Simulation summary

Task: estimate the DFT (r2SCAN) result for the (110) face of NaCu₃Ti₄O₁₂ [Im-3, #204] (slab: large).
Answer: E_ads(O) from r2SCAN 2.52 eV, r²SCAN adsorption energy of OOH 3.88 eV and atomic oxygen adsorption energy minus OOH adsorption energy from the r²SCAN meta-GGA -1.35 eV

Task: estimate the DFT (r2SCAN) result for Pd₃Au₇ [C2/m, #12].
Answer: E_ads(O) from r2SCAN 2.06 eV, r²SCAN adsorption energy of OOH 3.99 eV and atomic oxygen adsorption energy minus OOH adsorption energy from the r²SCAN meta-GGA -1.93 eV

Q: What does DFT (r2SCAN) give for the (0001) face of CsTa₃Si₆N₁₂ [P-62m, #189] (slab: large)?
A: The E_ads(O) from r2SCAN is 1.76 eV.

Task: estimate the DFT (r2SCAN) result for the (001) face of Na₅Cu₅O₆F₂ [P2₁/m, #11] (slab: large).
Answer: E_ads(O) from r2SCAN 2.71 eV, r²SCAN adsorption energy of OOH 4.19 eV and atomic oxygen adsorption energy minus OOH adsorption energy from the r²SCAN meta-GGA -1.48 eV

Task: estimate the DFT (r2SCAN) result for the (114) face of TiPd₄Zn₃ [I4/mmm, #139].
Answer: E_ads(O) from r2SCAN -1.21 eV, r²SCAN adsorption energy of CO -1.49 eV and atomic oxygen adsorption energy minus CO adsorption energy from the r²SCAN meta-GGA 0.27 eV

Q: What does DFT (r2SCAN) give for the (0001) face of CoZn₂ [P-3m1, #164] (slab: large)?
A: The E_ads(O) from r2SCAN is 0.38 eV.

Task: estimate the DFT (r2SCAN) result for the (10-10) face of Mo₉Se₁₁ [P6₃/m, #176].
Answer: E_ads(O) from r2SCAN 0.35 eV, E_ads(C) from r2SCAN 3.04 eV and r2SCAN adsorption energy of C relative to that of O 2.69 eV

Task: estimate the DFT (r2SCAN) result for the (001) surface of Ni3Pd [P2/m] (slab: large).
Answer: E_ads(O) from r2SCAN 0.76 eV

Task: estimate the DFT (r2SCAN) result for the (001) face of Co₄IrPd₄ [Cmcm, #63] (slab: large).
Answer: E_ads(O) from r2SCAN 0.94 eV

Task: estimate the DFT (r2SCAN) result for the (100) face of AgS [Cmcm, #63] (slab: large).
Answer: E_ads(O) from r2SCAN 1.44 eV, r²SCAN adsorption energy of OH 0.88 eV and atomic oxygen adsorption energy minus OH adsorption energy from the r²SCAN meta-GGA 0.56 eV

Task: estimate the DFT (r2SCAN) result for the (10-14) face of Sc₂GeS [R-3m, #166] (slab: large).
Answer: E_ads(O) from r2SCAN -0.93 eV

Q: What does DFT (r2SCAN) give for the (001) face of Co₃Ni₂Pt₄ [C2/m, #12] (slab: large)?
A: The E_ads(O) from r2SCAN is 1.73 eV.